First-principles data

Crystal, Space group, Case, Method, Remark, Theoretical band gap [eV], lab value
ordered In0.5Ga0.25Al0.25N, #156, -, PBE0@PBE, -, 1.77, -
rutile MnF2, -, "biaxial ε∥ = +3.6%, (001) plane", HSE03, not the ground state, 3.64, "unstrained MnF2 (rutile, P42/mnm): band gap = 9.0 eV"
K2NaCl3, #164, "biaxial ε∥ = -0.75%, (0001) plane", HSE06@PBE, -, 6.49, -
1T-SnSe2, -, "-2.25% [1-100] uniaxial strain, lateral dimensions fixed", GW (G0W0@PBEsol), -, 0.60, unstrained SnSe2 (P-3m1): band gap = 1.0 eV